First-principles data

PBEsol predicts that a 4-atom Sb cluster on H-terminated Ru(0001), H in fcc sites at full monolayer coverage (non-reacted adsorption configuration) (remark: the same calculation in r2SCAN+rVV10 missed its lab check) has an energy difference between heaped or upright and flat-lying structures (former minus latter) of 1.88 eV.
r2SCAN molecular dynamics predicts that the recoil ejection of HfF5 from the surface of (-111) surface of monoclinic HfO2, originally clean, then F-substituted (O replaced by 2 F, 10.7 per nm²) (recoil of 8.789 eV along the outward normal given to the entire HfF5 group with the ligands it shares with neighbours, 2 Hf–F and 3 F–Hf surface bonds, Hf 1.89 Å beneath the top atom, cell area 1.31 nm², 0 K, one trajectory) (remark: may be off, as the trajectory didn't conserve energy well) has a ΔPE at 318 fs of 6.08 eV, a ΔPE at 383.99 fs of 5.45 eV and a ΔPE at 416.76 fs of 5.67 eV.